Simulation summary

We ran r2SCAN+rVV10 on the band of the O-H stretch of weakly hydrogen-bonded OH bonded to Si (one mode per cell) at the reacting site before the step Y-O-H* + HfCl4 → Y-O-HfCl3* + HCl (earlier: YCp3 binds at O-H and loses Cp as CpH, then H2O replaces the grafted group's Cp with OH, releasing CpH (twice)) on hydroxylated α-cristobalite SiO2(101) (single silanols, 4.9 OH/nm²) (simulation cell of 1.6 nm²) (remark: one OH had gained or lost an atom beforehand, which the equation doesn't show) and found that its avg. bond length (stretching bonds) is 0.969 Å and its H···O H-bond distance is 2.28 Å.